Calculations on ordered In0.2Al0.8As0.2P0.2Sb0.6 (Cm, monoclinic) with HSE06 yield an average distance between As and its 4 nearest neighbours of 2.509 Å and an average distance between P and its 4 nearest neighbours of 2.440 Å. With HSE12s, we obtain for A15 Ta3Au (Pm-3n, cubic) (uniaxially strained by +0.5% along [001]) a mean density of states in a window of roughly ±0.2 eV centred on EF of 1.129 states/eV per atom, a strain energy of 0.473 meV/atom and a σ (uniaxial, tension positive) of 1.851 GPa. Calculations on FeTeSe (Pmn2_1, orthorhombic) with r2SCAN yield a lowest optical phonon frequency at Γ (imaginary shown as negative) of 125.3 cm^-1, an average lattice thermal conductivity at 300 K of 16.32 W/(m·K) and a κl,avg (300 K, no isotope scattering) of 17.86 W/(m·K). With LDA, we obtain for ordered Mg0.25Zn0.75Se (P3m1, trigonal) an enthalpy of formation of -0.79 eV atom⁻¹. Calculations on Fe6SnPb5 intermetallic (Imm2, orthorhombic) with PBEsol yield a mean density of states in a window of roughly ±0.4 eV centred on EF of 0.823 states/eV per atom, a degree of spin polarisation around EF of -26.17 %, a modulus of rigidity (Hill average) of 45.18 GPa, a modulus of elasticity (Hill average) of 114.6 GPa, a highest zone-center phonon frequency of the computed cell of 234.7 cm^-1 and a largest local magnetic moment (spin contribution) of 2.240 μB. With HSE06, we obtain for Pd8Te (palladium telluride) (I4/mmm, tetragonal) (uniaxially strained by -2% along [001]) an atomic volume of 15.4 A^3/atom. Calculations on SrAuNiZn intermetallic (R3m, rhombohedral) with MACE-MPA-0 (machine-learned potential) yield an enthalpy of formation of -0.32 eV atom⁻¹. Calculations on Hf2WRu intermetallic (P4/mmm, tetragonal) with LDA yield an enthalpy of formation of -0.34 eV atom⁻¹. With WC, we obtain for B2PAs (P-4m2, tetragonal) (P = 16 GPa) a computed Eg of 0.87 eV. Calculations on NiGaP (nickel gallium phosphide) (F-43m, cubic) with AM05 yield an elastic tensor component C44 of 45.81 GPa, a Drude ħω_p (rms average over x, y and z) of 4.814 eV, a product of resistivity and electron mean free path, averaged over directions of 14.06 10⁻¹⁶ Ω m², a VRH Poisson's ratio of 0.387, a vL (polycrystal) of 5.365 km/s and a polycrystalline transverse sound velocity of 2.303 km/s. With PBEsol, we obtain for A15 Nb3In (+1% (110) biaxial strain, out-of-plane dimension fixed) a mean density of states in a window of roughly ±0.2 eV centred on EF of 1.583 states/eV per atom, a strain energy of 3.588 meV/atom and an average in-plane stress (σxx + σyy)/2 (tensile > 0) of 3.093 GPa. With AM05, we obtain for MgRh2AgB (magnesium rhodium silver boride) (P4/mmm, tetragonal) an atomic volume of 14.0 A^3/atom. Calculations on NaGaTe2 (sodium gallium telluride) (I-42d, tetragonal) with PBEsol yield an enthalpy of formation of -0.54 eV atom⁻¹. Calculations on NbZnCu4 intermetallic (F-43m, cubic) with optB86b-vdW yield an atomic volume of 13.2 A^3/atom. With vdW-DF3-opt2, we obtain for Mg2LaZnHg intermetallic (Cmcm, orthorhombic) an atomic volume of 23.8 A^3/atom. With DD-r²SCANH, we obtain for Ga3AlPAs3 (Pmm2) (+0.75% uniaxial strain along [010]) a computed min. direct gap of 1.867 eV.